Computed values

Compound  Space group  Functional  Volume [Å³ per atom]
Fe2SnBr8  C2/m  r²SCAN+U+rVV10  32.9
Ca2IrPdN  P4/mmm  r2SCAN  18.6